| Compound | Space group | Case | Theory | Remark | ⁹¹Zr anisotropic hyperfine coupling constant b (A∥ = a + 2b) [MHz] |
|---|---|---|---|---|---|
| monoclinic ZrO2 | P21/c | interstitial C, charge +1, spin 1/2, about C1 symmetry, nucleus: Zr with 7 O at 2.07 to 2.37 Å and 1 C at 2.34 Å, 2.34 Å from the atom with the most spin | HSE06 | this charge is never the stable one; the isotropic part lacks core polarization | -0.62 |
| HfZrO4 | Pc | La on Hf's site, polar orthorhombic phase, Hf and Zr in alternate (001) planes, charge +1, spin 1, about C1 symmetry, nucleus: Zr with 7 O at 2.03 to 2.28 Å, 7.62 Å from the atom with the most spin | PBEsol on HSE06 geometries | a lower, rearranged state exists; the defect's images may have set the spin's place; the isotropic part lacks core polarization | -2.95 |